Calculated properties

Within r2SCAN+SOC, the (110) surface of BaPtPdAl2 in Cmme (8.9 Å film) is found to have a mean density of states in a window of roughly ±0.2 eV centred on E_F of 0.469 states/eV per atom.
an Y7Pd2Se2(010) slab in Imm2 (15.2 Å film) was studied in DFT (PBEsol), where its mean density of states in a window of roughly ±0.2 eV centred on E_F equals 1.089 states/eV per atom.
a CaPt2In(10-10) slab in P6_3/mmc (3.9 Å film) was studied in r2SCAN meta-GGA (remark: doubtful), where its mean density of states in a window of roughly ±0.2 eV centred on E_F equals 0.572 states/eV per atom.
Within MS-B86bl, the (110) surface of RhCoAl2 in Fm-3m (4.1 Å film) is found to have a mean density of states in a window of roughly ±0.2 eV centred on E_F of 0.767 states/eV per atom.
BaSrGe3 in Cmcm was studied in rev-vdW-DF2, where its mean density of states in a window of roughly ±0.2 eV centred on E_F equals 0.510 states/eV per atom.
Ru2CuAl6 in C2/m was studied in r2SCAN meta-GGA, where its mean density of states in a window of roughly ±0.2 eV centred on E_F equals 0.188 states/eV per atom.
MgCo5Ga4 in P4/mmm was studied in HSE06 hybrid DFT, where its mean density of states in a window of roughly ±0.2 eV centred on E_F equals 0.182 states/eV per atom.
CuGaAl in P4/nmm was studied in DFT (PBEsol), where its mean density of states in a window of roughly ±0.2 eV centred on E_F equals 0.282 states/eV per atom.